Simulation summary

Lu3AlO6 (R-3), neutral Al vacancy (site 2 of 2), 40-atom cell / DFT-HSE06 / calculated maximum gap around the Fermi energy 5.458 eV / total magnetic moment per cell 3 Bohr magnetons / maximum site-projected spin moment 0.403 Bohr magnetons
2H-WSe2 (P63/mmc), Fe substituting for W, 1 in 8 / DFT-PBEsol / total magnetic moment per cell 2 Bohr magnetons / maximum site-projected spin moment 2.122 Bohr magnetons
Ni₃TiZn₂ (P-3m1), Mg substitutional on Zn (site 1 of 3), substituted fraction x = 1/12 / DFT-PBEsol / DOS within ~0.4 eV of EF 0.690 states/eV per atom
Al₄Ga₂N₃P₃ (Cm), Cd substitutional on Ga (4-fold site), substituted fraction x = 1/4 / WC / calculated occupied-unoccupied gap 0.000 eV
AsKLi₂(100) surface (Pmmn), 8.9 Å slab / DFT-HSE06 / calculated direct gap Eg,dir 1.797 eV
Co2AuCuSn4 (P-3m1), (11-20) surface, 10.1 Å film / optB88-vdW / DOS within ~0.2 eV of EF 0.714 states/eV per atom
FePt3Cu2 (Cmmm), (010) surface, 11.7 Å film / DFT-r2SCAN / DOS within ~0.2 eV of EF 0.448 states/eV per atom / near-EF spin polarization -15.13 % / maximum site-projected spin moment 3.590 Bohr magnetons
BaBr₄Cd₄Sb₄Sr₃ (Pm) / DFT-PBEsol / theoretical density 5.392 g/cm³ / ⟨dNN⟩ 2.962 Å / unit-cell parameter a 8.215 Å / b-axis lattice constant 4.746 Å / c-axis lattice parameter 13.36 Å / interaxial angle β in the conventional cell 101.6 deg
AlCoCu (P3m1) / PET-OMat-S (machine-learned potential) / Hill-averaged shear modulus GH 52.68 GPa / Young's modulus (Voigt–Reuss–Hill average) 139.5 GPa / C11 209.3 GPa / C12 99.07 GPa / C13 78.69 GPa / C33 261.1 GPa
AgS₂ (Fmmm), Cd substitutional on Ag, substituted fraction x = 1/10 / DFT-r2SCAN / DOS within ~0.4 eV of EF 0.178 states/eV per atom
A15 AlNb₃ (Pm-3n), Lu substitutional on Nb, Lu doping level: 8.33% / DFT-r2SCAN / DOS within ~0.4 eV of EF 1.099 states/eV per atom
B₄Nb₂Sc(100) surface (Immm), 7.8 Å slab / HISS / DOS within ~0.2 eV of EF 0.356 states/eV per atom
Cu₂Sb₂SnSr (P-3m1), Ge substitutional on Sb, substituted fraction x = 1/8 / AM05 / DOS within ~0.4 eV of EF 0.255 states/eV per atom
CuVZn₆ (P4/mmm), neutral Zn antisite on the vanadium site, 32 atoms per supercell, pure elements as reference / MACE-MPA-0 (machine-learned potential) (remark: doubtful: it relaxed to a cell whose proportions differ from the given one's by over 8%) / defect formation energy 0.18 eV
Au₃Lu (Pmmn) / optPBE-vdW / calculated band-gap energy 0.00 eV
AuCu₅Pt₆ (Immm) / DFT-PBEsol / calculated band-gap energy 0.00 eV
Ti7Nb3 (C2/m) / DFT-PBEsol / shortest interatomic contact 2.650 Å
UBC (Cmcm), neutral B vacancy, 24-atom cell, from the pure elements / BEEF-vdW (remark: doubtful: it includes the strain energy of another functional's geometry) / defect formation energy 2.95 eV
N₂NbY(100) surface (Pnma), 14.0 Å slab / r²SCAN+SOC / DOS within ~0.2 eV of EF 0.317 states/eV per atom
Cl₆RbScTl₂ (R3), Co substitutional on Tl (site 1 of 2), substituted fraction x = 1/6 / DFT-r2SCAN / ΔE_sub 2.27 eV
Hf₂Se₃ (R-3), neutral H interstitial, Se-rich limit, 30-atom supercell / DFT-PBEsol / defect formation energy 0.19 eV
MoS₄Ta (Pmma), 2D sheet, 1 ML / HSE06+D3(BJ) / calculated band-gap energy 0.00 eV
AsCo₂Te₂ (P6₃/mmc), 2D sheet, 3 monolayers / HSE06+D3(BJ) (remark: doubtful) / vacuum work function 5.03 eV
AgCuSnTe₃ (P2₁/m) / PET-OMat-S (machine-learned potential) / bulk elastic modulus 38 GPa